crystal & space group & case & functional & remark & result \\
\hline
aqueous conversion of [Co(C3H2O4)2(H2O)2]⁻ (octahedral, singlet, ligand bound by 4 carboxyl O) to [Co(C3H2O4)2(H2O)2]⁻ (octahedral, quintet, ligand bound by 4 carboxyl O) & - & ligand, in any protonation state: malonate & ωB97M-V/SMD//B3LYP-D4 with no outer waters & not checked against measurements & standard Gibbs free energy change at 25 °C 53.8 kJ mol⁻¹ \\
clean ($\bar{1}$11)-oriented monoclinic HfO$_2$ surface & - & surface Hf atom (bonded to 6 O, and to N of the adsorbate; 0.8 Å below the adsorbate-free surface's top heavy atom; one of 2 alike) beside intact adsorbed ZrCp(NMe2)3, coverage 0.76 × 10¹⁴ cm⁻² & PBEsol ΔSCF on r²SCAN+rVV10 geometries & its lab check passed, but had no case like this; its calibration, in a metal, may not carry over; less sure for a transition metal in a compound & Hf 4f7/2 BE (vs. E$_{vac}$ of the adsorbate-free surface, one-point calibration to experiment) 21.02 eV \\
F in a subsurface interstitial site below the Si-terminated (10$\bar{1}$1) face of MoSi$_2$ in its hexagonal form & - & least tightly bound of 4 adsorbed F per cell (5.6 per nm²), incorporated at its most favorable site 2.15 to 4.3 Å into the slab, with the others kept on the surface & r²SCAN+rVV10 on rescaled rev-vdW-DF2 geometries & the same calculation in rev-vdW-DF2 missed its lab check on pure metals; metastable, as a structure with a displaced host atom lies lower & energy difference ΔE with respect to F at the surface adsorption site 5.16 eV \\
gaseous NbCl4(SMe) & - & name: tetrachloro(methanethiolato)niobium & binary-encounter-Bethe (BEB) theory on G0W0 levels//ωB97X-D3(BJ) & not checked against measurements & electron-impact TICS at 70 eV 25.3 Å²; electron-impact TICS at 100 eV 24.2 Å²; electron-impact TICS at 200 eV 18.6 Å²; electron-impact TICS at 500 eV 10.6 Å²; electron-impact TICS at 1000 eV 6.36 Å² \\
pristine Rh(111) & - & ordered monolayer of the alcohol C10H5F17O (R-OH → RO* + ½ H2, R = 1H,1H,2H,2H-perfluorodecyl) & BEEF-vdW on rev-vdW-DF2 geometries & this kind of calculation missed its lab check & grafting density giving the lowest per-molecule energy (of 2.3, 2.68 and 3.22) 2.68 molecules/nm² \\
glassy GeSe$_2$ & - & one Ne atom, lowest-energy site in one cell, centered 3.33 Å from the nearest atom of the pristine glass, shortest contact Ne–Se 3.34 Å & r²SCAN on r²SCAN+rVV10 geometries & not checked against measurements; a learned potential made the glass & incorporation energy E$_{inc}$ (free-gas reference, negative means bound) -0.04 eV \\
dissociation of adsorbed CH$_3$CH$_2$I into adsorbed CH$_2$CH$_2$I and H on Mo(110) with 2.3 preadsorbed Cp ligands per nm² & - & A = 1.75 nm² & r²SCAN+rVV10//rev-vdW-DF2 & the same calculation in rev-vdW-DF2 missed its lab check on clean surfaces' barriers; any barrier to entering the layer is left out; the saddle is mainly another motion than the bond's breaking; further bonds break past the saddle & TS energy vs. gas-phase reactant -1.25 eV \\
ordered Hf$_{0.5}$Zr$_{0.5}$O$_2$ & Pc & C substitutional on O, at an O site coordinated by 1 Hf and 2 Zr (mean distance 2.11 Å), magnetic moment 0 μB in charge state 0 and 1 μB in charge state -1, metastable configuration in charge state -1 & r2SCAN & one charge is never the lowest (negative U) & generalised configuration coordinate offset ΔQ between the 0 and -1 charge states 5.58 amu^½ Å; ΔR$_{max}$ between charge states 0 and -1 0.69 Å \\
gaseous Ru(Si(OH)3)(EtCp) & - & - & ωB97X-D3(BJ) & - & μ 1.15 D \\
(0001) surface of β-Si$_3$N$_4$ carrying 6.0 fluorine atoms and 6.0 NH groups per nm², following HF adsorption to a coverage of 4.0 nm⁻² & - & reaction HF(g) → HF(surface, split or whole), cell area 1.50 nm² & RPBE//r²SCAN+rVV10 & not checked against measurements; a rebuilt layer, which a real surface needn't reach & mean energy change of the reaction on going from 2.7 nm⁻² to this coverage -0.97 eV \\
amorphous In-Ga-Zn oxide (In:Ga:Zn = 1:3:6) & - & Ga atom (bonded to 4 O; 3.90 Å from the defect) at an O vacancy (charge 0; the missing O was bonded to 1 Ga and 3 Zn; nearest metals Zn at 1.5 Å, Ga at 2.2 Å, Zn at 2.4 Å, Zn at 2.6 Å and Ga at 3.1 Å) & r2SCAN & not checked against measurements; a learned potential made the glass; it may ionize in a larger cell; with the core hole its sign may differ & initial-state Ga 1s core-level binding energy shift relative to the Ga average in the defect-free film 0.00 eV; Ga 1s binding energy shift without final-state effects, relative to the same atom in the absence of the defect -0.04 eV \\
amorphous InGaZnO_x (In/Ga/Zn molar ratio 1/4/1) & - & 102 O atoms, pristine, quenched model 4 & r2SCAN & such values missed their lab check; a learned potential made the glass & avg. ¹⁷O QCC magnitude (C_Q, all sites) 4.44 MHz; mean absolute value of C_Q (e²qQ/h) for ¹⁷O at the 75 sites bound to 3 metal centres 5.02 MHz; mean absolute value of C_Q (e²qQ/h) for ¹⁷O at the 26 sites bound to 4 metal centres 2.82 MHz \\